DFT results

crystal	space group	case	method	remark	result
PdAg7	Fm-3m	-	PBEsol	-	energy of formation -0.03 eV/atom
AgBS2	I-42d	-3% biaxial strain in the (001) plane	PBEsol on HSE06 bands + SOC	doubtful	electron mobility at 300 K (mean over directions) 341.4 cm²/(V s); electron mobility at 300 K (in the strained plane, on average) 339.5 cm²/(V s); electron mobility at 300 K (normal to the strained plane) 345.1 cm²/(V s); hole mobility at 300 K (mean over directions) 80.13 cm²/(V s); hole mobility at 300 K (in the strained plane, on average) 91.07 cm²/(V s); hole mobility at 300 K (normal to the strained plane) 58.23 cm²/(V s)
monoclinic Li$_2$SnGeS$_4$	#8	-	SevenNet-l3i5 (machine-learned potential)	-	shear modulus (Hill average) 12.60 GPa; Young's modulus (Hill average) 32.23 GPa; Poisson's ratio (Hill average) 0.279; longitudinal speed of sound in a polycrystal 3.643 km/s; transverse speed of sound in a polycrystal 2.019 km/s; elastic Debye temperature 237.6 K
cubic MnPd$_2$Pb	#225	+1.2% biaxial strain in the (001) plane	r²SCAN	-	volume 17.3 Å³/atom
tetragonal Al$_2$Se$_2$Te	#109	-1.5% uniaxial strain along [100]	PBE0	-	calculated band gap 3.98 eV
cubic Nb$_3$Co	#223	-	LDA	-	calculated band gap 0.00 eV
monoclinic Pt$_2$P$_3$N	#4	-1.5% uniaxial strain along [010]	MACE-MPA-0 (machine-learned potential)	without LO-TO splitting	top optical phonon 574 cm-1
tetragonal In$_4$PAs$_3$	#115	-	HSE06	-	calculated band gap 0.63 eV
SrSb2	P21/m	-	HISS	doubtful	calculated band gap 0.61 eV
monoclinic La$_2$AgAuIn$_2$Ga$_4$	#5	+0.8% biaxial strain in the (001) plane	PBEsol	-	volume 21.8 Å³/atom
tetragonal TiPdAu	#107	-	PBEsol	-	density 12.44 g/cm³; mean distance to the nearest neighbour 2.705 Å; lattice constant a 3.333 Å; lattice constant c 8.444 Å; mean distance from the Pd site to its 14 nearest neighbours 2.923 Å
rhombohedral Ga$_2$Al$_3$As$_4$P	#160	-	HSE06	-	calculated smallest direct gap 2.095 eV
monoclinic Sr$_2$LaYAg$_2$Se$_6$	#8	-	r²SCAN	-	bulk modulus 51 GPa
monoclinic CoFI	#11	-	LDA	-	net moment 0.98 μB/atom
tetragonal Cd$_4$SSe$_2$Te	#123	-	PBEsol	-	energy of formation -0.41 eV/atom
monoclinic TiSnPt$_2$S$_7$Te	#8	-	PBEsol	-	transverse speed of sound in a polycrystal 2.072 km/s; elastic Debye temperature 248.3 K